DFT results

orthorhombic Y<sub>2</sub>W<sub>3</sub>O<sub>12</sub>, conduction electrons
functional: hybrid DFT (HSE06)
S (300 K, doping 1e+21 cm⁻³): -50 μV K⁻¹